Simulation summary

formula, space group, functional, remark, result
half-Heusler VRuSb, F-43m, HSE06+SOC, -, intrinsic Seebeck coefficient at 600 K with DOS scattering 190 μV K⁻¹; intrinsic Seebeck coefficient at 900 K with DOS scattering 168 μV K⁻¹
orthorhombic SnGeS2, Pmc21, HSE06+SOC, -, intrinsic Seebeck coefficient at 900 K with DOS scattering 4 μV K⁻¹
tetragonal RbBa4Sb3O, I4/mcm, r2SCAN+SOC, "The undoped crystal's own electrons and holes change the coefficient by 10 μV/K or more up to 10¹⁸ per cm³ at 900 K, and the second set's often at heavier doping and lower temperature too. Those values hang on the gap, and on giving electrons and holes the same relaxation time. r2SCAN usually makes a gap too narrow. HSE06 gives these bands a gap of 1.51 eV", intrinsic Seebeck coefficient at 600 K with DOS scattering 92 μV K⁻¹
triclinic Sr4ZrN4, P-1, r2SCAN+SOC, "The undoped crystal's own electrons and holes change the coefficient by 10 μV/K or more up to 10¹⁸ per cm³ at 900 K, and the second set's often at heavier doping and lower temperature too. Those values hang on the gap, and on giving electrons and holes the same relaxation time. r2SCAN usually makes a gap too narrow. HSE06 gives these bands a gap of 1.76 eV", intrinsic Seebeck coefficient at 600 K with DOS scattering -1069 μV K⁻¹
rhombohedral BiInS2, R-3m, HSE06+SOC, -, intrinsic Seebeck coefficient at 600 K with DOS scattering 1 μV K⁻¹
Sr5Bi2OS, P4/mmm, r2SCAN+SOC, "The undoped crystal's own electrons and holes change the coefficient by 10 μV/K or more up to 10¹⁸ per cm³ at 900 K, and the second set's often at heavier doping and lower temperature too. Those values hang on the gap, and on giving electrons and holes the same relaxation time. r2SCAN usually makes a gap too narrow. HSE06 gives these bands a gap of 0.90 eV", intrinsic Seebeck coefficient at room temperature with DOS scattering 376 μV K⁻¹
orthorhombic IrGa2, Cmcm, HSE06+SOC, -, intrinsic Seebeck coefficient at 900 K with DOS scattering 6 μV K⁻¹
orthorhombic Pd2As, Cmc21, r2SCAN+SOC, "The undoped crystal's own electrons and holes change the coefficient by 10 μV/K or more up to 10²¹ per cm³ at 300 K, up to 10²¹ at 600 K and up to 10²¹ at 900 K, and the second set's often at heavier doping and lower temperature too. Those values, of which some even have their sign reversed, hang on the overlap, and on giving electrons and holes the same relaxation time. r2SCAN can close a real gap. HSE06 gives these bands no gap", intrinsic Seebeck coefficient at room temperature with DOS scattering -3 μV K⁻¹
trigonal Sn2Sb2Te4S, P-3m1, HSE06+SOC, -, intrinsic Seebeck coefficient at 600 K with DOS scattering 19 μV K⁻¹; intrinsic Seebeck coefficient at 900 K with DOS scattering 8 μV K⁻¹
paraelectric tin hexathiohypodiphosphate, -, r2SCAN+SOC, -, intrinsic Seebeck coefficient at 900 K with DOS scattering -954 μV K⁻¹
CuIn2AsS2, I-4m2, HSE06+SOC, -, intrinsic Seebeck coefficient at 600 K with DOS scattering -493 μV K⁻¹; intrinsic Seebeck coefficient at 900 K with DOS scattering -309 μV K⁻¹
stage-1 rubidium graphite, -, r2SCAN+SOC, "The undoped crystal's own electrons and holes change the coefficient by 10 μV/K or more up to 10²¹ per cm³ at 300 K, up to 10²¹ at 600 K and up to 10²¹ at 900 K, and the second set's often at heavier doping and lower temperature too. Those values, of which some even have their sign reversed, hang on the overlap, and on giving electrons and holes the same relaxation time. r2SCAN can close a real gap. HSE06 gives these bands no gap", intrinsic Seebeck coefficient at room temperature with DOS scattering 2 μV K⁻¹; intrinsic Seebeck coefficient at 600 K with DOS scattering -5 μV K⁻¹; intrinsic Seebeck coefficient at 900 K with DOS scattering -9 μV K⁻¹
triclinic BaNpO4(OH)·H2O, P-1, r2SCAN+SOC, "The undoped crystal's own electrons and holes change the coefficient by 10 μV/K or more up to 10¹⁹ per cm³ at 900 K, and the second set's often at heavier doping and lower temperature too. Those values, of which some even have their sign reversed, hang on the gap, and on giving electrons and holes the same relaxation time. r2SCAN usually makes a gap too narrow. HSE06 gives these bands a gap of 3.18 eV; The electrons are so heavy that they may hop rather than move in bands, which the calculation assumes", intrinsic Seebeck coefficient at 900 K with DOS scattering 779 μV K⁻¹
hexagonal LaZnSn, P63/mmc, r2SCAN+SOC, "The undoped crystal's own electrons and holes change the coefficient by 10 μV/K or more up to 10²⁰ per cm³ at 300 K, up to 10²¹ at 600 K and up to 10²¹ at 900 K, and the second set's often at heavier doping and lower temperature too. Those values, of which some even have their sign reversed, hang on the overlap, and on giving electrons and holes the same relaxation time. r2SCAN can close a real gap. HSE06 gives these bands no gap", intrinsic Seebeck coefficient at room temperature with DOS scattering -3 μV K⁻¹; intrinsic Seebeck coefficient at 600 K with DOS scattering 3 μV K⁻¹; intrinsic Seebeck coefficient at 900 K with DOS scattering 8 μV K⁻¹
RhSi3P3, P21, HSE06+SOC, -, intrinsic Seebeck coefficient at 900 K with DOS scattering 3 μV K⁻¹
orthorhombic PbZrS3, Pnma, HSE06+SOC, -, intrinsic Seebeck coefficient at 900 K with DOS scattering 169 μV K⁻¹
tetragonal La4YN5, I4, HSE06+SOC, -, intrinsic Seebeck coefficient at 600 K with DOS scattering -750 μV K⁻¹; intrinsic Seebeck coefficient at 900 K with DOS scattering -533 μV K⁻¹
orthorhombic Nb5Ga13, Cmmm, r2SCAN+SOC, "The undoped crystal's own electrons and holes change the coefficient by 10 μV/K or more up to 10²¹ per cm³ at 300 K, up to 10²¹ at 600 K and up to 10²¹ at 900 K, and the second set's often at heavier doping and lower temperature too. Those values hang on the overlap, and on giving electrons and holes the same relaxation time. HSE06 gives these bands no gap", intrinsic Seebeck coefficient at room temperature with DOS scattering 1 μV K⁻¹; intrinsic Seebeck coefficient at 600 K with DOS scattering 1 μV K⁻¹; intrinsic Seebeck coefficient at 900 K with DOS scattering 5 μV K⁻¹
tetragonal tritin tetraoxide, P42/mbc, r2SCAN+SOC, -, intrinsic Seebeck coefficient at 900 K with DOS scattering -1011 μV K⁻¹
hexagonal CaAuSb, P63mc, r2SCAN+SOC, "The undoped crystal's own electrons and holes change the coefficient by 10 μV/K or more up to 10²⁰ per cm³ at 300 K, up to 10²⁰ at 600 K and up to 10²⁰ at 900 K, and the second set's often at heavier doping and lower temperature too. Those values, of which some even have their sign reversed, hang on the overlap, and on giving electrons and holes the same relaxation time. r2SCAN can close a real gap", intrinsic Seebeck coefficient at room temperature with DOS scattering -4 μV K⁻¹; intrinsic Seebeck coefficient at 600 K with DOS scattering -7 μV K⁻¹; intrinsic Seebeck coefficient at 900 K with DOS scattering 5 μV K⁻¹
orthorhombic Sr3Mo2N6, Imm2, HSE06+SOC, -, intrinsic Seebeck coefficient at 900 K with DOS scattering -1035 μV K⁻¹
cubic ytterbium hexaboride, Pm-3m, HSE06+SOC, -, intrinsic Seebeck coefficient at room temperature with DOS scattering -125 μV K⁻¹; intrinsic Seebeck coefficient at 600 K with DOS scattering -143 μV K⁻¹; intrinsic Seebeck coefficient at 900 K with DOS scattering -119 μV K⁻¹
orthorhombic palladium(IV) oxide, Pnnm, HSE06+SOC, -, intrinsic Seebeck coefficient at 600 K with DOS scattering -652 μV K⁻¹; intrinsic Seebeck coefficient at 900 K with DOS scattering -579 μV K⁻¹
tetragonal Nb2FePtSn2, I-42d, HSE06+SOC, -, intrinsic Seebeck coefficient at 600 K with DOS scattering -873 μV K⁻¹; intrinsic Seebeck coefficient at 900 K with DOS scattering -565 μV K⁻¹
tetragonal CdBe4Te5, I-4m2, r2SCAN+SOC, -, intrinsic Seebeck coefficient at 900 K with DOS scattering 235 μV K⁻¹
hexagonal gallium monosulfide, P-6m2, r2SCAN+SOC, -, intrinsic Seebeck coefficient at 900 K with DOS scattering 538 μV K⁻¹
rhombohedral aluminium monoxycarbide, R-3m, r2SCAN+SOC, "The undoped crystal's own electrons and holes change the coefficient by 10 μV/K or more up to 10¹⁸ per cm³ at 900 K, and the second set's often at heavier doping and lower temperature too. Those values hang on the gap, and on giving electrons and holes the same relaxation time. r2SCAN usually makes a gap too narrow. HSE06 gives these bands a gap of 1.76 eV", intrinsic Seebeck coefficient at 600 K with DOS scattering -994 μV K⁻¹
orthorhombic Ba2TeSe, Pmmn, HSE06+SOC, -, intrinsic Seebeck coefficient at 900 K with DOS scattering -620 μV K⁻¹
monoclinic K3BAs2, C2/c, HSE06+SOC, -, intrinsic Seebeck coefficient at 900 K with DOS scattering -580 μV K⁻¹
monoclinic lanthanum diselenide, P21/c, HSE06+SOC, -, intrinsic Seebeck coefficient at room temperature with DOS scattering -861 μV K⁻¹
trigonal Sb4SiTe7, P-3m1, r2SCAN+SOC, "The undoped crystal's own electrons and holes change the coefficient by 10 μV/K or more up to 10¹⁸ per cm³ at 300 K, up to 10¹⁹ at 600 K and up to 10²⁰ at 900 K, and the second set's often at heavier doping and lower temperature too. Those values hang on the gap, and on giving electrons and holes the same relaxation time. r2SCAN usually makes a gap too narrow. HSE06 gives these bands a gap of 0.08 eV", intrinsic Seebeck coefficient at room temperature with DOS scattering 35 μV K⁻¹; intrinsic Seebeck coefficient at 600 K with DOS scattering 21 μV K⁻¹; intrinsic Seebeck coefficient at 900 K with DOS scattering 15 μV K⁻¹
HgAu2F8, P4/mcc, r2SCAN+SOC, -, intrinsic Seebeck coefficient at 900 K with DOS scattering -1091 μV K⁻¹